First-principles data

We ran DFT (r2SCAN) on orthorhombic Ge₃NaP₃ [Pmc2₁, orthorhombic] and found that its total magnetic moment per atom is 0.00 μB/atom.
When tetragonal In₃Li₂ [I4/mmm, tetragonal] is calculated with DFT (r2SCAN), the total magnetic moment per atom is 0.00 μB/atom.
We ran r2SCAN+rVV10 on trigonal P₄S₆Se₅W₄ [P3, trigonal] and found that its total magnetic moment per atom is 0.00 μB/atom.
We ran DFT (PBEsol) on Ni3Be2Si3 [R3m] and found that its total magnetic moment per atom is 0.00 μB/atom.
We ran DFT (r2SCAN) on τ-manganese aluminum and found that its total magnetic moment per atom is 0.00 μB/atom.
We ran DFT (r2SCAN) on pyrite-type cadmium peroxide and found that its total magnetic moment per atom is 0.00 μB/atom.
We ran DFT (r2SCAN) on AcNiSn [Pnma] and found that its total magnetic moment per atom is 0.00 μB/atom.
We ran r2SCAN+rVV10 on tetragonal LiMg₂ScSn₂ [P4̄m2, tetragonal] and found that its total magnetic moment per atom is 0.00 μB/atom.
We ran DFT (r2SCAN) on tetragonal ClFRb [I4/mmm, tetragonal] and found that its total magnetic moment per atom is 0.00 μB/atom.
We ran hybrid DFT (HSE06) on orthorhombic BaO₆PbSn₂ [Imm2, orthorhombic] and found that its total magnetic moment per atom is 0.00 μB/atom.
When monoclinic metaboric acid [C2, monoclinic] is calculated with DFT (r2SCAN), the total magnetic moment per atom is 0.00 μB/atom.
When tetragonal Al₄IrSi [I4/mcm, tetragonal] is calculated with DFT (r2SCAN), the total magnetic moment per atom is 0.00 μB/atom.
When tetragonal Ca₄Pt₃ [P4/mmm, tetragonal] is calculated with DFT (PBEsol), the total magnetic moment per atom is 0.00 μB/atom.
When monoclinic HgO₆Sr₂U [C2/m, monoclinic] is calculated with DFT (r2SCAN), the total magnetic moment per atom is 0.00 μB/atom.
We ran DFT (r2SCAN) on orthorhombic lithium metatitanate [Immm, orthorhombic] and found that its total magnetic moment per atom is 0.00 μB/atom.
We ran rev-vdW-DF2 on rhombohedral Cl₆GaI₃ [R3̄, rhombohedral] and found that its total magnetic moment per atom is 0.00 μB/atom.
When monoclinic O₆ScTaTi [Pc, monoclinic] is calculated with DFT (r2SCAN), the total magnetic moment per atom is 0.00 μB/atom.
When orthorhombic AlBCs₂S₄ [Pmmn, orthorhombic] is calculated with r2SCAN+rVV10, the total magnetic moment per atom is 0.00 μB/atom.
When LiMgPtGe [F-43m] is calculated with DFT (PBEsol), the total magnetic moment per atom is 0.00 μB/atom.
When NbSeS [P-3m1] is calculated with r2SCAN+rVV10 (remark: the magnetic order is undecided), the total magnetic moment per atom is 0.28 μB/atom.
When hexagonal Au₂Nb [P6/mmm, hexagonal] is calculated with DFT (r2SCAN), the total magnetic moment per atom is 0.00 μB/atom.
When NaBaGe3Te [Cmcm] is calculated with r2SCAN+rVV10, the total magnetic moment per atom is 0.00 μB/atom.
When tetragonal AgBaO₂ [P4/mmm, tetragonal] is calculated with r2SCAN+rVV10, the total magnetic moment per atom is 0.00 μB/atom.
When rhombohedral CrLiSe₂ [R3̄m, rhombohedral] is calculated with DFT (r2SCAN), the total magnetic moment per atom is 0.00 μB/atom.
When cubic MnMo₄W₃ [Im3̄m, cubic] is calculated with DFT (r2SCAN), the total magnetic moment per atom is 0.31 μB/atom.
We ran DFT (r2SCAN) on tetragonal Al₂Ru₃ [I4/mmm, tetragonal] (remark: the magnetic order is undecided) and found that its total magnetic moment per atom is 0.00 μB/atom.
We ran DFT (PBEsol) on orthorhombic CaSn [Cmmm, orthorhombic] and found that its total magnetic moment per atom is 0.00 μB/atom.
We ran DFT (r2SCAN) on tetragonal Mn₂N₂Sr [I4/mmm, tetragonal] and found that its total magnetic moment per atom is 0.00 μB/atom.
When cubic CoSc₂Tc [Fm3̄m, cubic] is calculated with DFT (r2SCAN), the total magnetic moment per atom is 0.00 μB/atom.
When arsenopyrite-type RuSSb is calculated with DFT (r2SCAN), the total magnetic moment per atom is 0.00 μB/atom.
We ran DFT (r2SCAN) on trigonal C₃Ta₅Zr [P31m, trigonal] and found that its total magnetic moment per atom is 0.00 μB/atom.
When cubic F₆SnTi [Fm3̄m, cubic] is calculated with DFT (r2SCAN), the total magnetic moment per atom is 0.00 μB/atom.